wurtzite AlN (P63mc), Zn on Al's site next to Zn on Al's site, charge -1, spin 1/2, about Cs symmetry, nucleus: Al with 4 N at 1.86 to 1.90 Å, 1.86 Å from the atom with the most spin, mean of 2 alike
functional: HSE06
remark: the isotropic part lacks core polarization
isotropic ²⁷Al hyperfine coupling a: -22.7 MHz
axial ²⁷Al hyperfine coupling b (A∥ = a + 2b): 0.54 MHz